{"compound": "GaScNAs", "space_group": "P3m1", "method": "PBE", "orientationally averaged effective hole mass (harmonic average) [m_0]": 0.215, "shear modulus (VRH average) [GPa]": 37.87, "modulus of elasticity (Hill average) [GPa]": 99.22, "c11 [GPa]": 168.2, "c12 [GPa]": 76.94}